DFT results

clean C54-TiSi2(001), surface Ti atom (bonded to 8 Si, and to O of the adsorbate; level with the adsorbate-free surface's top heavy atom) beside intact adsorbed EtOH, surface coverage 0.64 nm⁻²
functional: r2SCAN+rVV10
remark: the thin slab distorts; the surface is metastable, as it has a lower form
shortest Ti–Si bond length: 2.58 Å
maximum bond distance r_max(Ti–Si): 2.89 Å
titanium–oxygen bond distance to the adsorbate: 2.14 Å